compound; case; theory; remark; result
amorphous In-Ga-Zn oxide (In:Ga:Zn = 1:1:4); "O atom (bonded to 3 In and 1 Zn; 3.36 Å from the defect) at an O vacancy (charge 0; the missing O was bonded to 2 In and 2 Zn; nearest metals In at 1.8 Å, In at 2.2 Å, Zn at 2.4 Å, Zn at 3.0 Å and Zn at 3.4 Å)"; LAK on r2SCAN geometries; "such values missed their lab check; a learned potential made the glass; it may ionize in a larger cell"; C_Q(¹⁷O) -2.42 MHz
Al-doped anatase TiO2 with 1 Al on the Ti sublattice and 1 H at interstitial sites per 8 f.u.; most stable configuration found, fully relaxed cell; r2SCAN+rVV10; "this method missed its lab check; these methods wrongly put other TiO2 phases below rutile"; ΔE_tot w.r.t. the rutile-type phase 19.9 meV per formula unit
Y_Hf point defect in Pca21-Hf0.5Zr0.5O2, located at the 90° domain wall (head-to-tail configuration, wall plane (011)); a twin that exchanges b and c, by the operation (a,c,b), cations ordered in planes that alternate along a, charge -1, defect at (0, 0, 0) of the non-polar parent's cell, one defect per 75 Å² of wall, wall moving with oxygen staying in its cation tetrahedron; LDA on r2SCAN+rVV10 geometries; "not checked against measurements; the periodic cell distorts the wall's potential step; uncorrected for its images' field, which can attract the wall"; "migration barrier for the domain-wall step through the defect, easier direction 0.003 eV; ΔE‡ of the domain-wall step through the defect, harder direction 0.196 eV; overall activation energy for the domain wall to cross the defect, easier direction 0.284 eV; ΔE_barrier for the DW to pass the defect, overall, harder direction 0.357 eV"
prereaction complex for the ligand exchange SnCl2(g) + Zn(C2H5)2(g) → Sn(C2H5)Cl(g) + Zn(C2H5)Cl(g); calculated as a singlet; PBE0-D3(BJ)//ωB97X-D3(BJ); not checked against measurements; H(298 K) − ΣH(free reactants, 298 K) -37.7 kJ/mol